Calculated properties

amorphous In-Ga-Zn oxide (In:Ga:Zn = 5:1:3), O atom (bonded to 3 In and 1 Zn; 3.53 Å from the defect) at an O vacancy (charge +2; the missing O was bonded to 2 In and 1 Zn; nearest metals Zn at 2.2 Å, In at 2.3 Å, In at 2.7 Å, Zn at 3.2 Å and In at 3.3 Å) by HSE06 on r²SCAN geometries (remark: such values missed their lab check; a learned potential made the glass) → nuclear quadrupole coupling constant C_Q of ¹⁷O -1.36 MHz
low-density a-InGaZnO4 (ρ = 4.75 g/cm³), O atom (bonded to 2 In and 2 Zn at 2.02 to 2.20 Å), defect-free, melt-quenched sample 7 by r²SCAN with semicore states (remark: such values missed their lab check; a learned potential made the glass) → nuclear quadrupole coupling constant C_Q of ¹⁷O 2.14 MHz